DFT results

Cu2PtC6N8H6 in P-3m1, neutral missing hydrogen atom, pure-element reservoirs, 69-atom supercell | vdW-DF-C09 (remark: doubtful: it includes the strain energy of another functional's geometry) | formation energy: 2.26 eV
Ta5Si3 in Fmmm, Zn substituting for Si (9-fold site), 1 in 12 | r2SCAN meta-GGA | electronic DOS in a window of about ±0.4 eV centered on the Fermi energy: 0.281 states/eV per atom
In2Se (0001) in P6_3/mmc, thickness t = 22.5 Å | r2SCAN meta-GGA | E_surf: 0.20 J m⁻²
Co3Ni in R-3m, (11-20) surface, 4.9 Å film | HSE03 | magnetic moment per atom: 1.74 μB/atom